Calculated properties

compound  symmetry  method  result
calcium metatantalate (CaTa₂O₆)  C2/m  r2SCAN  net spin moment 0.00 μ_B/atom
LiLuPt3Be13  P3m1  HSE06  calculated bandgap energy 0.61 eV
YScZr₂N₄(01-15) slab  R-3m  r2SCAN  E_surf 1.78 J/m^2
Cs₂HgSnTe₄  I-42m  r²SCAN+rVV10  net spin moment 0.00 μ_B/atom